At the rev-vdW-DF2 on r²SCAN+rVV10 geometries level, one Nb atom on a substrate-free 1T-TiS2 single layer with an isolated S vacancy in the upper atomic plane of S (remark: not checked against measurements; assumes that the spin changes freely; a lower state that displaces an atom of the sheet isn't counted; a site away from the opening is lower) shows a barrier to pass through the sheet from its deepest site of 1.52 eV. At the RPBE on r²SCAN+rVV10 geometries level, one Re atom on suspended single-layer h-BN with a 21.8° tilt GB made of 5-7 rings, N-N bonded (remark: not checked against measurements; the saddle is unconfirmed; assumes that the spin changes freely) shows a barrier to pass through the sheet from its deepest site of 3.18 eV. According to RPBE-D3(0) on r²SCAN+rVV10 geometries, one O atom on free-standing graphene with a divacancy whose 4 rim atoms each carry one H (remark: r2SCAN+rVV10 missed the one such barrier measured; only between two bound sites, not for getting free; a lower state that displaces an atom of the sheet isn't counted; partly strain, at r2SCAN+rVV10's lattice constant) has a barrier to pass through the sheet from its deepest site of 0.81 eV.